Simulation summary

HSE predicts that the magnesium zinc oxide Mg4ZnO5 [I4/m] has a calculated bandgap energy of 5.1 eV.